PET-OMat-S (machine-learned potential) run on monoclinic VTa4S8 in Cm (remark: doubtful: the cell and its end members may not have kept one structure) finished: formation energy referenced to the C2/m phases of V5S8 and Ta5S8 = -0.389 meV/atom
r²SCAN+rVV10 run on Zr2PtNi3Si4 in P-4m2, neutral Zr-on-Ni antisite (5-fold site), 40-atom cell, from the pure elements (remark: doubtful: it includes the strain energy of another functional's geometry) finished: ΔEf = 4.71 eV
optPBE-vdW run on cubic GaCo2Ir in F-43m, Mn_Co (next to 4 Co and 4 Ir), 1 in 16 (remark: doubtful: it includes the strain energy of another functional's geometry) finished: substitution energy E_sub = -0.79 eV
PET-OMat-S (machine-learned potential) run on monoclinic CrW2MoTa2N6 in C2/m finished: vt (polycrystal) = 4.006 km/s, elastic-constant Debye temperature TD = 612.2 K
r2SCAN run on monoclinic SrGeV2O8 in C2/m finished: computed lowest direct band-gap energy E_dir = 3.697 eV
r²SCAN+SOC run on orthorhombic SnNbTi2 in Ama2, neutral Sn_Ti (site 2 of 2), 32-atom cell finished: electronic density of states near the Fermi level (within about 0.4 eV) = 1.111 states/eV per atom
HSE06 run on CaAu6Si2 in P4/mmm, Cu substituting for Au (14-fold site), 1 in 24 (remark: doubtful) finished: substitution energy E_sub = 0.01 eV
PBEsol+DMFT run on monoclinic PbFeCa2O6 in P21/c, Li_Ca, 1 in 8 (remark: not the ground state) finished: largest lasting magnetic moment of any d shell in the paramagnetic regime = 4.471 Bohr magnetons, maximum short-time (τ = 0) d-shell moment = 4.527 Bohr magnetons
r2SCAN run on orthorhombic BiCuSF2 in Cmcm, (110) surface plane, 11.0 Å film finished: E_surf = 0.28 J/m2
r2SCAN run on BaSrCuGe, (11-20) film, about 9 Å thick (on the ordered crystal's own axes) finished: work function Φ = 2.58 eV
r²SCAN+D3(BJ) run on rhombohedral Zr6CO in R32, neutral V_Zr (next to 2 O), 32-atom cell finished: electronic density of states near the Fermi level (within about 0.4 eV) = 0.783 states/eV per atom
PET-OMat-S (machine-learned potential) run on tetragonal Co5V4Sb5 in I-4, Hf_V, 1 in 8 finished: substitution energy E_sub = -0.86 eV
r2SCAN run on trigonal SnAg7Au3 in P3m1, neutral V_Ag (next to 7 Ag, 2 Au and 2 Sn), 33-atom cell finished: electronic density of states near the Fermi level (within about 0.4 eV) = 0.279 states/eV per atom
PBEsol run on cubic NiIrScY in F-43m finished: electronic density of states near the Fermi level (within about 0.4 eV) = 0.555 states/eV per atom
SCAN+rVV10 run on tetragonal Sn2YMg in I4/mmm finished: electronic density of states near the Fermi level (within about 0.2 eV) = 0.436 states/eV per atom, Fermi-surface average of vF = 6.919 10⁵ m/s
r2SCAN run on tetragonal PtTa2 in I4/mcm finished: volume per atom = 17.6 A^3/atom